Simulation summary

r²SCAN+SOC run on Co2PdSi2 [P4/mbm], Bi atom occupying a Si lattice site (Bi(Si)), site fraction 1/12 finished: N(E) within ~0.4 eV of EF = 0.523 states/eV per atom
mBEEF run on La2AgSi [P2_1/m], (010) face, 4.4 Å thick layer finished: N(E) within ~0.2 eV of EF = 0.666 states/eV per atom
TASK run on VSn2, (0001) film, about 7 Å thick, with Pb for the outermost Sn finished: net spin moment = 1.17 Bohr magnetons per atom
DFT (r2SCAN) run on Ti2Cr2C3 [R-3m] finished: atomic volume = 10.2 Å3/atom
OFR2 run on BaPtBiO6 [P312], neutral O vacancy (V(O)), 27-atom simulation cell finished: N(E) within ~0.4 eV of EF = 0.524 states/eV per atom
N12 run on La2Ru2Ga2C [C2/m] finished: N(E) within ~0.2 eV of EF = 0.567 states/eV per atom
hybrid DFT (HSE06) run on HfPtGa6 [R-3m], neutral Pt vacancy (V(Pt)), 32-atom simulation cell finished: N(E) within ~0.4 eV of EF = 0.294 states/eV per atom
DFT (r2SCAN) run on cubic perovskite CsCaH3, neutral H vacancy (V(H)), 40-atom simulation cell finished: average displacement of first-nearest-neighbor atoms away from the defect site = 0.033 Å, displacement d_max of the most displaced host atom = 0.034 Å
r²SCAN+SOC run on TiZnIn2 [P4/mmm], Cd atom occupying a Zn lattice site (Cd(Zn)), site fraction 1/8 finished: energy of substitution = 0.24 eV
DFT (PBEsol) run on MgCd2Hg2Se5 [I-4m2] (remark: without LO-TO splitting) finished: highest Γ-point phonon frequency = 289 cm-1
hybrid DFT (HSE06) run on Hf3Ag2 [I4/mmm] finished: N(E) within ~0.4 eV of EF = 0.712 states/eV per atom
r²SCANh run on wurtz-stannite Cu2HgSiS4 finished: calculated max. energy gap near EF = 1.421 eV, calculated energy gap between occupied and unoccupied states = 1.421 eV